{"compound": "rhombohedral Zr3Pd4", "space_group": "No. 148", "system": "Pd-site Ni (site 2 of 3), 1 in 16", "method": "r2SCAN", "unit-cell edge length a [Å]": 12.56, "c-axis lattice parameter [Å]": 5.512, "mean dopant-site bond length (CN = 8) [Å]": 2.826, "relative change in volume per atom [%]": -0.632}
{"compound": "orthorhombic SiSn", "space_group": "No. 53", "system": "Sn-site Al, 1 in 16", "method": "r2SCAN", "unit-cell edge length a [Å]": 4.113, "unit-cell parameter b [Å]": 8.532, "c-axis lattice parameter [Å]": 5.992, "mean dopant-site bond length (CN = 4) [Å]": 2.603, "relative change in volume per atom [%]": -1.366}
{"compound": "orthorhombic SnGe2", "space_group": "No. 63", "method": "r2SCAN", "unit-cell edge length a [Å]": 4.178, "unit-cell parameter b [Å]": 22.23, "c-axis lattice parameter [Å]": 6.902, "calculated density [g/cc]": 5.471, "average nearest-neighbor distance ⟨dNN⟩ [Å]": 2.540, "smallest separation between two non-hydrogen atoms [Å]": 2.476}
{"compound": "rhombohedral SrCa2Pt9", "space_group": "No. 166", "system": "Sr-site Zr, 1 in 4", "method": "r2SCAN", "unit-cell edge length a [Å]": 5.378, "c-axis lattice parameter [Å]": 26.61, "mean dopant-site bond length (CN = 20) [Å]": 3.354, "relative change in volume per atom [%]": -0.563}
{"compound": "tetragonal TiIrRhGa", "space_group": "No. 119", "method": "r2SCAN", "unit-cell edge length a [Å]": 4.090, "c-axis lattice parameter [Å]": 6.777}
{"compound": "Cu2AlTeSe2", "space_group": "Cm", "method": "r2SCAN", "unit-cell edge length a [Å]": 6.902, "unit-cell parameter b [Å]": 11.92, "c-axis lattice parameter [Å]": 6.695}
{"compound": "Ta4W3", "space_group": "R-3m", "system": "Hf substituting for Ta (next to 4 Ta and 4 W), 1 in 16", "method": "r2SCAN", "unit-cell edge length a [Å]": 4.583, "c-axis lattice parameter [Å]": 19.65, "mean dopant-site bond length (CN = 8) [Å]": 2.844, "relative change in volume per atom [%]": 0.624}
{"compound": "tetragonal Ba4GeP", "space_group": "No. 123", "method": "PBEsol", "unit-cell edge length a [Å]": 5.456, "c-axis lattice parameter [Å]": 7.698}
{"compound": "trigonal Hf6IrSb2", "space_group": "No. 157", "system": "Sb-site Pb, 1 in 6", "method": "r2SCAN", "unit-cell edge length a [Å]": 7.795, "c-axis lattice parameter [Å]": 3.622, "mean dopant-site bond length (CN = 9) [Å]": 3.018, "relative change in volume per atom [%]": 0.492}
{"compound": "La8Sn5P", "space_group": "I-4", "method": "r2SCAN", "unit-cell edge length a [Å]": 9.693, "c-axis lattice parameter [Å]": 9.764}
{"compound": "Pd5SnSe2", "system": "Pd-site Mn (10-fold site) in a sheet, 1 in 20", "method": "r2SCAN", "unit-cell edge length a [Å]": 4.036, "distance between the outermost atomic planes [Å]": 6.901, "mean dopant-site bond length (CN = 2) [Å]": 2.457, "relative change in area per atom [%]": 0.283}
{"compound": "rhombohedral Pt16GaCu15", "space_group": "No. 166", "method": "r2SCAN", "unit-cell edge length a [Å]": 10.94, "c-axis lattice parameter [Å]": 12.69}
{"compound": "trigonal Ba5Sr2Au2", "space_group": "No. 164", "method": "r2SCAN", "unit-cell edge length a [Å]": 4.584, "c-axis lattice parameter [Å]": 26.21, "calculated density [g/cc]": 4.371, "average nearest-neighbor distance ⟨dNN⟩ [Å]": 3.784, "minimum distance between any two atoms [Å]": 3.225}
{"compound": "monoclinic AgNCO", "space_group": "No. 11", "system": "O-site H, 1 in 8", "method": "r²SCAN+D3(BJ)", "unit-cell edge length a [Å]": 3.530, "unit-cell parameter b [Å]": 5.752, "c-axis lattice parameter [Å]": 5.811, "average distance from the dopant atom to the nearest neighboring atom [Å]": 1.028, "relative change in volume per atom [%]": -3.042}
{"compound": "monoclinic MgCdZn2O4", "space_group": "No. 6", "system": "O-site N (next to 2 Cd, 1 Mg and 1 Zn), 6.25% N", "method": "r2SCAN", "unit-cell edge length a [Å]": 5.359, "unit-cell parameter b [Å]": 3.286, "c-axis lattice parameter [Å]": 5.870, "mean dopant-site bond length (CN = 4) [Å]": 2.076, "relative change in volume per atom [%]": 0.277}
{"compound": "CsCl-type PdIn", "system": "Pd-site Fe, 25% Fe", "method": "PBEsol", "unit-cell edge length a [Å]": 3.223, "mean dopant-site bond length (CN = 8) [Å]": 2.791, "relative change in volume per atom [%]": -2.248}